DFT results

Zn(NH3)4²⁺ (aq), tetrahedral, singlet by ωB97M-V/SMD//B3LYP-D4 with no outer waters → Wiberg bond order from Zn to ammonia 0.18